Relaxed structures from a DFT study of Co(CO)4 adsorbed on Si-terminated CoSi2(111) precovered with 5.4 Co per nm²

They can include metastable forms and reference structures, such as a clean host or a free molecule. Learned potentials proposed many of the starting structures, and made any amorphous part.

A slab (C4Co43O4Si72, net moment 0.1 μB), relaxed in rev-vdW-DF2 with the first 54 atoms held:
123
Lattice="11.3475 0 0 -5.6737 9.8272 0 0 0 30" pbc="T T F"
Si 0 2.184 6
Si 3.783 2.184 6
Si 7.565 2.184 6
Si -1.891 5.46 6
Si 1.891 5.46 6
Si 5.674 5.46 6
Si -3.782 8.735 6
Si 0 8.735 6
Si 3.783 8.735 6
Co 1.891 1.092 6.772
Co 5.674 1.092 6.772
Co 9.456 1.092 6.772
Co 0 4.368 6.772
Co 3.783 4.368 6.772
Co 7.565 4.368 6.772
Co -1.891 7.643 6.772
Co 1.891 7.643 6.772
Co 5.674 7.643 6.772
Si 0 0 7.544
Si 3.783 0 7.544
Si 7.565 0 7.544
Si -1.891 3.276 7.544
Si 1.891 3.276 7.544
Si 5.674 3.276 7.544
Si -3.783 6.552 7.544
Si 0 6.552 7.544
Si 3.783 6.552 7.544
Si 1.891 1.092 9.088
Si 5.674 1.092 9.088
Si 9.456 1.092 9.088
Si 0 4.368 9.088
Si 3.783 4.368 9.088
Si 7.565 4.368 9.088
Si -1.891 7.643 9.088
Si 1.891 7.643 9.088
Si 5.674 7.643 9.088
Co 0 0 9.861
Co 3.783 0 9.861
Co 7.565 0 9.861
Co -1.891 3.276 9.861
Co 1.891 3.276 9.861
Co 5.674 3.276 9.861
Co -3.783 6.552 9.861
Co 0 6.552 9.861
Co 3.783 6.552 9.861
Si 0 2.184 10.633
Si 3.783 2.184 10.633
Si 7.565 2.184 10.633
Si -1.891 5.46 10.633
Si 1.891 5.46 10.633
Si 5.674 5.46 10.633
Si -3.782 8.735 10.633
Si 0 8.735 10.633
Si 3.783 8.735 10.633
Si -1.863 3.26 12.188
Si 1.914 3.254 12.173
Si 5.701 3.266 12.193
Si -3.761 6.536 12.191
Si 0.02 6.527 12.175
Si 3.808 6.538 12.18
Si -5.647 9.819 12.171
Si -1.874 9.815 12.168
Si 1.924 9.82 12.176
Co 1.913 5.432 12.939
Co 0.02 8.723 12.913
Co 3.819 8.728 12.94
Co 0.027 2.167 12.962
Co 3.797 2.168 12.958
Co 7.597 2.173 12.958
Co -1.87 5.438 12.96
Co 5.688 5.455 12.966
Co -3.767 8.732 12.952
Si 5.7 1.084 13.726
Si 7.575 4.36 13.749
Si -1.875 7.624 13.719
Si 1.909 7.636 13.709
Si 1.915 1.08 13.77
Si 9.466 1.084 13.765
Si 0.006 4.361 13.762
Si 3.812 4.357 13.752
Si 5.7 7.625 13.763
Si 0.025 2.17 15.188
Si 3.782 2.179 15.216
Si 1.905 5.485 15.165
Si 0.042 8.713 15.152
Si 3.778 8.712 15.175
Si -3.766 8.76 15.201
Si 7.607 2.144 15.27
Si -1.849 5.439 15.276
Si 5.666 5.463 15.288
Co 5.701 1.06 16.026
Co -1.852 7.632 16.009
Co 1.893 7.65 16.026
Co 1.912 1.101 16.127
Co 9.478 1.058 16.11
Co 3.773 4.34 16.077
Co 0.032 4.364 16.105
Co 7.575 4.356 16.066
Co 5.701 7.667 16.096
Si 3.81 -0.001 16.825
Si 5.738 3.261 16.753
Si 9.411 3.296 16.811
Si -0.021 6.536 16.837
Si 3.841 6.521 16.838
Si 7.578 6.493 16.768
Si 7.561 0.029 16.867
Si 1.965 3.23 17.228
Si -5.601 9.786 17.213
Co -0.041 2.206 17.38
Co 1.904 5.471 17.383
Co 3.774 8.717 17.405
Co -3.684 8.621 17.538
Co 0.007 8.704 17.523
Co 3.932 2.184 17.598
Co -1.85 9.415 19.067
C 4.095 2.826 19.225
C -3.389 8.375 19.387
C -0.252 8.55 19.417
O 4.229 3.357 20.243
O -3.915 7.8 20.268
O 0.406 8.066 20.265
C 3.725 0.294 20.678
O 3.655 0.707 21.749

A slab (C4Co43O4Si72), relaxed in rev-vdW-DF2 with the first 54 atoms held:
123
Lattice="11.3475 0 0 -5.6737 9.8272 0 0 0 30" pbc="T T F"
Si 0 2.184 6
Si 3.783 2.184 6
Si 7.565 2.184 6
Si -1.891 5.46 6
Si 1.891 5.46 6
Si 5.674 5.46 6
Si -3.782 8.735 6
Si 0 8.735 6
Si 3.783 8.735 6
Co 1.891 1.092 6.772
Co 5.674 1.092 6.772
Co 9.456 1.092 6.772
Co 0 4.368 6.772
Co 3.783 4.368 6.772
Co 7.565 4.368 6.772
Co -1.891 7.643 6.772
Co 1.891 7.643 6.772
Co 5.674 7.643 6.772
Si 0 0 7.544
Si 3.783 0 7.544
Si 7.565 0 7.544
Si -1.891 3.276 7.544
Si 1.891 3.276 7.544
Si 5.674 3.276 7.544
Si -3.783 6.552 7.544
Si 0 6.552 7.544
Si 3.783 6.552 7.544
Si 1.891 1.092 9.088
Si 5.674 1.092 9.088
Si 9.456 1.092 9.088
Si 0 4.368 9.088
Si 3.783 4.368 9.088
Si 7.565 4.368 9.088
Si -1.891 7.643 9.088
Si 1.891 7.643 9.088
Si 5.674 7.643 9.088
Co 0 0 9.861
Co 3.783 0 9.861
Co 7.565 0 9.861
Co -1.891 3.276 9.861
Co 1.891 3.276 9.861
Co 5.674 3.276 9.861
Co -3.783 6.552 9.861
Co 0 6.552 9.861
Co 3.783 6.552 9.861
Si 0 2.184 10.633
Si 3.783 2.184 10.633
Si 7.565 2.184 10.633
Si -1.891 5.46 10.633
Si 1.891 5.46 10.633
Si 5.674 5.46 10.633
Si -3.782 8.735 10.633
Si 0 8.735 10.633
Si 3.783 8.735 10.633
Si -1.868 3.265 12.193
Si 1.911 3.252 12.173
Si 5.701 3.26 12.193
Si -3.755 6.541 12.192
Si 0.021 6.536 12.176
Si 3.808 6.538 12.178
Si -5.644 9.821 12.173
Si -1.877 9.816 12.17
Si 1.913 9.821 12.173
Co 3.795 2.164 12.949
Co 1.909 5.429 12.932
Co 0.005 8.729 12.927
Co 3.815 8.735 12.932
Co 0.022 2.172 12.965
Co 7.591 2.17 12.972
Co -1.867 5.452 12.962
Co 5.699 5.45 12.952
Co -3.761 8.733 12.958
Si 5.7 1.083 13.742
Si 3.81 4.361 13.733
Si 7.588 4.36 13.729
Si 1.905 7.635 13.69
Si 5.688 7.627 13.748
Si 1.904 1.082 13.769
Si 9.466 1.085 13.766
Si 0.008 4.367 13.763
Si -1.872 7.625 13.759
Si 0.052 2.167 15.199
Si 3.759 2.159 15.178
Si 1.908 5.475 15.175
Si 0.036 8.714 15.171
Si 3.774 8.725 15.181
Si -3.767 8.761 15.191
Si 7.594 2.139 15.294
Si -1.835 5.476 15.28
Si 5.694 5.46 15.257
Co 3.787 4.368 16.05
Co 7.599 4.364 16.036
Co 1.9 7.635 15.98
Co 9.491 1.024 16.11
Co 1.905 1.083 16.135
Co 5.687 1.054 16.056
Co 0.055 4.39 16.102
Co -1.851 7.662 16.09
Co 5.666 7.666 16.076
Si 3.856 6.501 16.689
Si 5.755 3.305 16.773
Si 9.436 3.298 16.776
Si 7.585 6.492 16.775
Si 7.579 0.064 16.881
Si -0.02 6.537 16.86
Si 1.916 3.277 17.12
Si -1.859 9.813 17.146
Si 5.639 9.794 17.187
Co -0.045 2.215 17.399
Co 3.885 2.222 17.372
Co -3.781 8.658 17.392
Co 1.921 5.49 17.497
Co 3.67 8.58 17.541
Co 0.062 8.711 17.526
C 2.736 7.63 18.812
O 2.443 6.481 19.148
Co 1.889 9.293 19.238
C 7.463 1.244 19.425
C 0.048 8.664 19.406
O 7.425 2.378 19.632
O -0.663 8.399 20.301
C 2.339 8.993 20.917
O 2.625 8.812 22.016

A slab (C4Co43O4Si72), relaxed in rev-vdW-DF2 with the first 54 atoms held:
123
Lattice="11.3475 0 0 -5.6737 9.8272 0 0 0 30" pbc="T T F"
Si 0 2.184 6
Si 3.783 2.184 6
Si 7.565 2.184 6
Si -1.891 5.46 6
Si 1.891 5.46 6
Si 5.674 5.46 6
Si -3.782 8.735 6
Si 0 8.735 6
Si 3.783 8.735 6
Co 1.891 1.092 6.772
Co 5.674 1.092 6.772
Co 9.456 1.092 6.772
Co 0 4.368 6.772
Co 3.783 4.368 6.772
Co 7.565 4.368 6.772
Co -1.891 7.643 6.772
Co 1.891 7.643 6.772
Co 5.674 7.643 6.772
Si 0 0 7.544
Si 3.783 0 7.544
Si 7.565 0 7.544
Si -1.891 3.276 7.544
Si 1.891 3.276 7.544
Si 5.674 3.276 7.544
Si -3.783 6.552 7.544
Si 0 6.552 7.544
Si 3.783 6.552 7.544
Si 1.891 1.092 9.088
Si 5.674 1.092 9.088
Si 9.456 1.092 9.088
Si 0 4.368 9.088
Si 3.783 4.368 9.088
Si 7.565 4.368 9.088
Si -1.891 7.643 9.088
Si 1.891 7.643 9.088
Si 5.674 7.643 9.088
Co 0 0 9.861
Co 3.783 0 9.861
Co 7.565 0 9.861
Co -1.891 3.276 9.861
Co 1.891 3.276 9.861
Co 5.674 3.276 9.861
Co -3.783 6.552 9.861
Co 0 6.552 9.861
Co 3.783 6.552 9.861
Si 0 2.184 10.633
Si 3.783 2.184 10.633
Si 7.565 2.184 10.633
Si -1.891 5.46 10.633
Si 1.891 5.46 10.633
Si 5.674 5.46 10.633
Si -3.782 8.735 10.633
Si 0 8.735 10.633
Si 3.783 8.735 10.633
Si -1.865 3.268 12.191
Si 1.912 3.255 12.169
Si 5.696 3.27 12.192
Si -3.757 6.54 12.192
Si 0.02 6.537 12.175
Si 3.809 6.535 12.173
Si -5.642 9.818 12.173
Si -1.877 9.817 12.174
Si 1.915 9.817 12.177
Co 3.792 2.169 12.948
Co 1.908 5.431 12.927
Co 0.004 8.73 12.932
Co 3.818 8.73 12.932
Co 0.028 2.171 12.958
Co 7.589 2.177 12.953
Co -1.867 5.453 12.964
Co 5.694 5.456 12.972
Co -3.761 8.729 12.965
Si 5.698 1.09 13.734
Si 9.466 1.084 13.747
Si 3.806 4.365 13.742
Si 7.586 4.364 13.729
Si 1.908 7.63 13.69
Si 1.907 1.079 13.77
Si 0.009 4.365 13.758
Si -1.871 7.623 13.764
Si 5.69 7.627 13.765
Si 3.767 2.145 15.179
Si 0.051 2.153 15.191
Si 1.911 5.47 15.17
Si 0.04 8.709 15.176
Si 3.791 8.699 15.181
Si -3.754 8.757 15.2
Si 7.595 2.167 15.256
Si -1.828 5.467 15.281
Si 5.67 5.473 15.296
Co 5.695 1.063 16.05
Co 7.6 4.362 16.036
Co 1.911 7.619 15.981
Co 9.496 1.039 16.073
Co 1.911 1.076 16.136
Co 0.059 4.359 16.09
Co 3.775 4.364 16.056
Co -1.825 7.646 16.103
Co 5.652 7.671 16.11
Si 7.578 0.056 16.686
Si 5.757 3.3 16.771
Si 9.435 3.291 16.773
Si 7.593 6.489 16.778
Si -0.003 6.508 16.86
Si 3.862 6.499 16.882
Si 1.914 3.272 17.143
Si -1.855 9.814 17.121
Si 5.65 9.78 17.18
Co -0.05 2.191 17.394
Co 3.887 2.22 17.375
Co -3.757 8.648 17.401
Co 1.921 5.484 17.527
Co 0.065 8.708 17.496
Co 3.613 8.687 17.54
C 2.325 8.357 18.811
O 1.185 8.677 19.15
Co 3.337 6.783 19.235
C 1.858 5.531 19.41
C 4.813 5.788 19.42
O 5.767 5.172 19.626
O 1.249 5.068 20.301
C 3.33 7.343 20.907
O 3.337 7.7 22

A slab (C4Co43O4Si72, net moment 0.4 μB), relaxed in rev-vdW-DF2 with the first 54 atoms held:
123
Lattice="11.3475 0 0 -5.6737 9.8272 0 0 0 30" pbc="T T F"
Si 0 2.184 6
Si 3.783 2.184 6
Si 7.565 2.184 6
Si -1.891 5.46 6
Si 1.891 5.46 6
Si 5.674 5.46 6
Si -3.782 8.735 6
Si 0 8.735 6
Si 3.783 8.735 6
Co 1.891 1.092 6.772
Co 5.674 1.092 6.772
Co 9.456 1.092 6.772
Co 0 4.368 6.772
Co 3.783 4.368 6.772
Co 7.565 4.368 6.772
Co -1.891 7.643 6.772
Co 1.891 7.643 6.772
Co 5.674 7.643 6.772
Si 0 0 7.544
Si 3.783 0 7.544
Si 7.565 0 7.544
Si -1.891 3.276 7.544
Si 1.891 3.276 7.544
Si 5.674 3.276 7.544
Si -3.783 6.552 7.544
Si 0 6.552 7.544
Si 3.783 6.552 7.544
Si 1.891 1.092 9.088
Si 5.674 1.092 9.088
Si 9.456 1.092 9.088
Si 0 4.368 9.088
Si 3.783 4.368 9.088
Si 7.565 4.368 9.088
Si -1.891 7.643 9.088
Si 1.891 7.643 9.088
Si 5.674 7.643 9.088
Co 0 0 9.861
Co 3.783 0 9.861
Co 7.565 0 9.861
Co -1.891 3.276 9.861
Co 1.891 3.276 9.861
Co 5.674 3.276 9.861
Co -3.783 6.552 9.861
Co 0 6.552 9.861
Co 3.783 6.552 9.861
Si 0 2.184 10.633
Si 3.783 2.184 10.633
Si 7.565 2.184 10.633
Si -1.891 5.46 10.633
Si 1.891 5.46 10.633
Si 5.674 5.46 10.633
Si -3.782 8.735 10.633
Si 0 8.735 10.633
Si 3.783 8.735 10.633
Si 1.916 3.247 12.17
Si -1.872 3.263 12.193
Si 5.696 3.264 12.193
Si -3.769 6.543 12.188
Si 0.022 6.535 12.174
Si 3.816 6.545 12.176
Si -5.648 9.815 12.173
Si -1.875 9.813 12.175
Si 1.915 9.816 12.179
Co 1.927 5.434 12.914
Co 0.013 8.724 12.937
Co 3.815 8.736 12.943
Co 0.026 2.16 12.953
Co 3.8 2.159 12.962
Co 7.582 2.169 12.966
Co -1.882 5.46 12.957
Co 5.692 5.454 12.964
Co -3.768 8.73 12.953
Si 0.007 4.359 13.688
Si 7.576 4.358 13.73
Si -1.874 7.635 13.747
Si 1.91 7.63 13.697
Si 1.9 1.08 13.769
Si 5.702 1.073 13.757
Si 9.472 1.095 13.761
Si 3.814 4.355 13.751
Si 5.684 7.628 13.762
Si 1.923 5.456 15.143
Si 0.039 2.144 15.223
Si 3.78 2.141 15.189
Si 0.042 8.699 15.197
Si 3.776 8.712 15.19
Si -3.788 8.751 15.185
Si 7.574 2.155 15.274
Si -1.87 5.476 15.272
Si 5.659 5.483 15.281
Co 0.028 4.348 15.957
Co 7.562 4.368 16.042
Co 1.913 7.593 15.997
Co 5.689 1.014 16.096
Co 1.874 1.069 16.135
Co 9.507 1.077 16.097
Co 3.799 4.366 16.084
Co -1.852 7.689 16.08
Co 5.646 7.667 16.105
Si 7.596 0.03 16.724
Si 9.402 3.295 16.721
Si 5.736 3.285 16.79
Si -0.059 6.503 16.778
Si 7.571 6.499 16.774
Si 1.941 3.22 16.897
Si 3.831 6.502 16.87
Si -0.008 0.059 17.224
Si -1.808 9.76 17.206
Co 3.877 2.165 17.383
Co 1.823 5.387 17.445
Co -3.783 8.675 17.385
Co 3.774 8.708 17.506
Co -0.085 2.338 17.572
Co 0.218 8.608 17.605
C 0.753 4.738 18.792
C 1.51 8.228 18.865
O 0.21 3.687 19.115
Co 0.492 6.595 19.184
O 2.643 8.575 19.181
C -1.228 6.593 19.647
O -2.323 6.593 20.011
C 1.291 6.465 20.758
O 1.79 6.362 21.79
